First-principles data

compound & space group & method & result \\
\hline
CuLuPbS3 & Cmcm & r²SCAN & mean Bader charge (Pb) 1.17 e; mean Bader charge (Lu) 1.96 e; mean Bader charge (Cu) 0.41 e; mean Bader charge (S) -1.18 e \\
Ni2IrS4 & Imma & r²SCAN & mean Bader charge (Ni) 0.67 e; mean Bader charge (Ir) 0.63 e; mean Bader charge (S) -0.49 e \\
Ti4SiPN2 & P-6m2 & r²SCAN & mean Bader charge (Ti) 1.56 e; mean Bader charge (Si) -1.15 e; mean Bader charge (P) -1.35 e; mean Bader charge (N) -1.87 e \\
Pu2CaK3O6 & C2/m & r²SCAN+U & mean Bader charge (K) 0.81 e; mean Bader charge (Ca) 1.55 e; mean Bader charge (Pu) 2.18 e; mean Bader charge (O) -1.39 e \\
C14H14Cu2I2N4 & C2/c & r²SCAN+rVV10 & mean Bader charge (Cu) 0.57 e; mean Bader charge (C) 0.22 e; mean Bader charge (N) -1.07 e; mean Bader charge (H) 0.07 e; mean Bader charge (I) -0.49 e \\
LiSbTe3O12 & P2 & r²SCAN & mean Bader charge (Li) 0.91 e; mean Bader charge (Sb) 3.09 e; mean Bader charge (Te) 3.43 e; mean Bader charge (O) -1.19 e \\
FeTa6As2 & P-62m & r²SCAN & mean Bader charge (Ta) 0.73 e; mean Bader charge (Fe) -1.34 e; mean Bader charge (As) -1.52 e \\
Ir3NiSi2 & Pmc2_1 & r²SCAN & mean Bader charge (Ni) 0.13 e; mean Bader charge (Ir) -1.04 e; mean Bader charge (Si) 1.49 e \\
Ga3Zn8Ca3 & Immm & r²SCAN & mean Bader charge (Ca) 1.36 e; mean Bader charge (Zn) -0.36 e; mean Bader charge (Ga) -0.39 e \\
Nb3PN & Cmcm & r²SCAN & mean Bader charge (Nb) 1.14 e; mean Bader charge (P) -1.66 e; mean Bader charge (N) -1.74 e \\
Al3RuLa2 & P6_3/mmc & r²SCAN & mean Bader charge (La) 1.18 e; mean Bader charge (Ru) -2.46 e; mean Bader charge (Al) 0.03 e \\
SnPuRbSe3 & P2_1/m & r²SCAN+rVV10 & mean Bader charge (Rb) 0.82 e; mean Bader charge (Pu) 1.72 e; mean Bader charge (Sn) 0.71 e; mean Bader charge (Se) -1.09 e \\
Al2Ag6Y & P4/mmm & r²SCAN & mean Bader charge (Y) 1.66 e; mean Bader charge (Ag) -0.45 e \\
GaTl3K2Br6 & C2/m & r²SCAN+rVV10 & mean Bader charge (K) 0.83 e; mean Bader charge (Tl) 0.67 e; mean Bader charge (Ga) 0.67 e; mean Bader charge (Br) -0.72 e \\
In3AuPtSc3 & P-6 & r²SCAN & mean Bader charge (Sc) 1.58 e; mean Bader charge (Pt) -1.93 e; mean Bader charge (Au) -1.58 e; mean Bader charge (In) -0.41 e \\
Cu2CeBa2Se5 & C2/m & r²SCAN+rVV10 & mean Bader charge (Ba) 1.44 e; mean Bader charge (Ce) 1.80 e; mean Bader charge (Cu) 0.36 e; mean Bader charge (Se) -1.08 e \\
PaCs4O4 & C2/m & r²SCAN+rVV10 & mean Bader charge (Cs) 0.65 e; mean Bader charge (Pa) 2.84 e; mean Bader charge (O) -1.32 e \\
C19H18O3 & P-1 & r²SCAN+rVV10 & mean Bader charge (C) 0.14 e; mean Bader charge (H) 0.05 e; mean Bader charge (O) -1.19 e \\
Sr4Ti3NbO12 & Im-3m & r²SCAN+U & mean Bader charge (Sr) 1.63 e; mean Bader charge (Ti) 2.32 e; mean Bader charge (Nb) 2.74 e; mean Bader charge (O) -1.35 e \\
PtCdBi2O6 & R3 & r²SCAN & mean Bader charge (Bi) 1.92 e; mean Bader charge (Cd) 1.32 e; mean Bader charge (Pt) 1.57 e; mean Bader charge (O) -1.12 e \\
La8As3Te4S & R-3m & r²SCAN+rVV10 & mean Bader charge (La) 1.57 e; mean Bader charge (As) -1.84 e; mean Bader charge (Te) -1.36 e; mean Bader charge (S) -1.57 e \\
Ca4PdAg3 & Pmm2 & r²SCAN & mean Bader charge (Ca) 1.35 e; mean Bader charge (Pd) -1.56 e; mean Bader charge (Ag) -1.28 e \\
FeNiO3 & R3 & r²SCAN+U & mean Bader charge (Ni) 1.38 e; mean Bader charge (Fe) 1.94 e; mean Bader charge (O) -1.11 e \\
Pd2Ca3Ba2 & C2/m & r²SCAN & mean Bader charge (Ba) 0.84 e; mean Bader charge (Ca) 0.92 e; mean Bader charge (Pd) -2.21 e \\